Li2CdTe2 (P21/m), at 1.5 GPa by DFT-PBEsol => cell volume per atom 24.4 Å^3/atom
In2TeS4 (C2/m, monoclinic) by BEEF-vdW => Hill shear modulus 6.46 GPa, polycrystalline Young's modulus (Hill) 16.32 GPa, Hill-averaged Poisson ratio 0.264
gamma-titanium monoaluminide by EAM (force field) => cell volume per atom 17.4 Å^3/atom
BaSr4S5 (I4/mmm, tetragonal) by MS2 => calculated band gap Eg 2.69 eV
tungsten sulfide tetrabromide (WSBr4) (P-1, triclinic), 0.5 GPa by r2SCAN+D3(BJ) (remark: doubtful) => conduction-band effective mass 3.43 m_0
AlFeNaH6 (P312, trigonal) by DFT-PBEsol (remark: doubtful) => reciprocal of the direction-averaged inverse hole effective mass 7.487 m_0
Cd6La2SiGe (Amm2, orthorhombic) by DFT-r2SCAN => cell volume per atom 23.7 Å^3/atom
C6H4BCl3N2Se (C2/m), at 4.5 GPa by r2SCAN+rVV10 => conduction-band effective mass 2.33 m_0